Computed values

[PBEsol+D3] C (space group Fd-3m), -1.5% biaxial strain in the (001) plane, other dimensions held: calculated band gap = 3.97 eV; vs experiment: unstrained C (diamond, Fd-3m): band gap = 5.5 eV (298 K)